With PBE0-D3(BJ)//ωB97X-D3(BJ), we obtain for the reaction Mg(SiH3)Cl(g) + e⁻ → MgCl(g) + SiH3⁺(g) + 2e⁻ (remark: not checked against measurements) a thermochemical threshold at 0 K of 10.66 eV.
Calculations on CH2OH(a) → HCHO(a) + H(a) on the Mo(110) facet with r2SCAN+rVV10//rev-vdW-DF2 (remark: the same calculation in rev-vdW-DF2 missed its lab check) yield a transition-state energy relative to the adsorbed reactant of 0.70 eV.
Calculations on the reaction O-H* + GeH4 → O-GeH3* + H2 on a-Al2O3 with a surface OH coverage of 7.2 per nm² (1.11 nm² supercell) with ωB97M-V//r2SCAN+rVV10 (remark: r2SCAN+rVV10 missed its lab check on barriers; a higher saddle may lie on the way; a lower path may exist; includes a surface proton's move; one patch of a glass that a learned potential made; other bonds change too; the slab has a lower form) yield an activation barrier from the adsorbed state of 1.93 eV.
With transition-state theory on optB88-vdW//r2SCAN+rVV10, we obtain for the reaction [C5H7O2]* + Ru(dmbd)(CO)3 → [C5H7O2]Ru(dmbd)(CO)2* + CO (Ru(dmbd)(CO)3 = tricarbonyl(2,3-dimethylbutadiene)ruthenium) at a full inhibitor layer of acetylacetone (enol) (bound by Hacac + NH2* → C5H7O2* + NH3; 3.4 per nm²), less one molecule per cell, on amorphous Si3N4 with 4.3 NH2 and 4.3 NH per nm² (1.16 nm² cell, gas at 10 Pa) (remark: not checked against measurements; its edge-sharing tetrahedra may be unusually reactive; one patch of a glass that a learned potential made; the slab has a lower form; with estimated vibrations) an Arrhenius activation energy of the gaseous product's desorption step, 250 °C of 0.20 eV and a decadic logarithm of the rate constant for release of the gaseous product from the surface in s⁻¹ at 250 °C of 12.3.
With HSE06, we obtain for free-standing monolayer h-BN hosting O at one B site beside one missing N atom (remark: the same atoms are lower as another defect; such sites, shapes and spins missed their lab check) a spin magnetic moment per supercell, charge state -1 of 1 μB, a d_min(O–N) in charge state -1 of 1.33 Å, an atomic charge of O by Bader partitioning, total charge -1 of -0.45 e, a spin magnetic moment per supercell, charge state -2 of 0.0 μB, a d_min(O–N) in charge state -2 of 1.35 Å and an atomic charge of O by Bader partitioning, total charge -2 of -0.73 e.
Calculations on the gas-phase reaction WF6 + Si(OCH3)(OSiH3)3 → W(CH3O)F5 + SiF(OSiH3)3 (second reactant: a molecular model of a methoxy group; surface modeled: silica) with PW6B95-D3(BJ)//ωB97X-D3(BJ) (remark: not checked against measurements; part of the path wasn't followed, so the barrier may be higher) yield a ΔH‡ (298 K, singlet, vs. separated reactants) of 40.2 kJ/mol.
With RPBE, we obtain for diffusion of Si-site Ge via Si vacancies in MnP-type nickel monosilicide (path: the lowest for long-range travel along one line) (remark: a rival form or path lies close; not checked against measurements) a ΔV_m (> 0 if the migration barrier rises under compression) of 5.2 Å³, a strain derivative of the migration barrier for biaxial strain in the (001) plane (tensile positive) of -75 meV/% and a dE_m/dε (uniaxial stress ∥ [100], tensile ε > 0) of -46 meV/%.
With rev-vdW-DF2, we obtain for the reaction CH2N(a) → HCN(a) + H(a) on RhSi(011) in the MnP structure with Si termination (axes b < a < c) (remark: not checked against measurements) a Δ_rE for separately adsorbed species of 0.30 eV.